DFT results

* K3C6O2N8H (space group C2/c): HSE06 hybrid DFT calculated E_g (direct) 4.15 eV
* MgZrCo4 (space group F-43m, No. 216): r2SCAN meta-GGA maximum magnetic moment on an individual atom 1.64 Bohr magnetons, magnetization 0.76 T, spin polarization ratio at the Fermi energy (absolute value) 56 %, E(lowest non-FM order) − E(FM) 53 meV per magnetic atom
* LaPt3Au2(10-14) slab (space group R3m, No. 160): DFT-LDA surface energy γ 1.7 J m-2
* PtSi15O32 (space group C2/m): GGA-PBEsol magnetic moment 0.0 μB per atom
* CuZn4AlS6 (space group C222): HSE06 hybrid DFT V/N 20 Å^3/atom
* cubic CuFe2O4 (space group Fd-3m): r2SCAN meta-GGA shear modulus G 46 GPa, E-modulus 126 GPa; vs expt.: CuFe2O4 (phase not stated): Young's modulus = 150 GPa (298 K, approximate)
* LaFe4Co5Si4 (space group I4/mcm, No. 140): r2SCAN meta-GGA bulk modulus K 158 GPa
* YHf2N2 (space group R-3m, No. 166): r2SCAN meta-GGA theoretical density 10.41 g cm⁻³, decomposition energy (negative if stable) 24 meV per atom, cohesive energy E_c 6.87 eV atom⁻¹, DOS(E_F) 0.37 per eV per atom